Calculated properties

Ta4NbRe3 intermetallic (#123); phonons alone in PBEsol, at 300 K, with spin-orbit coupling; intrinsic (phonon-limited) resistivity ρ_e-ph at room temperature with spin-orbit coupling (SOC): 5.32 μΩ cm; electron mean free path λ at room temperature (with SOC): 27.9 nm
antifluorite dirhodium phosphide; phonons alone in PBEsol, at 300 K, with spin-orbit coupling; intrinsic (phonon-limited) resistivity ρ_e-ph at room temperature with spin-orbit coupling (SOC): 3.97 μΩ cm; electron mean free path λ at room temperature (with SOC): 24.5 nm